[r2SCANh] B6P5N, 2D sheet: computed band gap = 1.89 eV